Formula  Space group  Method  Average volume per atom [A^3/atom]
Sr3Ta2O8  C2/c, #15  r2SCAN  15.3
SrNi2P4  Fddd, #70  r2SCAN  16.7
Cu8V7ReO32  Cm, #8  r2SCAN+U+rVV10  10.8
Zn5SeS4  I-4m2, #119  r2SCAN+rVV10  20.0
InSnSe3  P-31m  HSE06+D3  26.3
Cd4MnIn2Te8  I-4m2, #119  r2SCAN+rVV10  34.3
Li3Ni4CrO8  C2/m, #12  r2SCAN+U  8.7
cubic perovskite BaMoO3  -  r2SCAN+rVV10  13.2
CaTm2Ge4O12  P4/nbm, #125  HSE06  13.2
LiHf3As4  Pm-3m, #221  r2SCAN  19.6
Hf3TaAl2C2  P3m1, #156  r2SCAN  15.9
TiCuGa2  P4/mmm, #123  r2SCAN+rVV10  14.1
Y4PtTe  P21/m, #11  r2SCAN  28.1
CrPSe3  C2/m, #12  r2SCAN+rVV10  22.0
Gd12Ta3NbO28  C2/m  r2SCAN  13.5
Cs16PbHg7I8Br24  Cm, #8  HSEsol  43.0